HSE06 gives O-deficient site (V_O) with 2 H added, close to the a-HfO<sub>2</sub>/a-InGa<sub>3</sub>Zn<sub>2</sub>O<sub>8</sub> interface (1.0 Å into the amorphous HfO2 from interface 1) (remark: one site in one model; includes a wider rearrangement of the stack; a lower structure may be missing; the passivant doesn't stay bonded at the defect; not checked against measurements) a binding energy (positive if bound) relative to 2 separate atoms of interstitial H 3.8 Å into the amorphous HfO2 (Fermi level at the VBM of amorphous InGa3Zn2O8) of -1.18 eV, a binding energy (positive if bound) relative to 2 separate atoms of interstitial H 3.8 Å into the amorphous HfO2 (Fermi level at mid-gap of amorphous InGa3Zn2O8) of -1.18 eV and a binding energy (positive if bound) relative to 2 separate atoms of interstitial H 3.8 Å into the amorphous HfO2 (Fermi level at the CBM of amorphous InGa3Zn2O8) of -1.18 eV.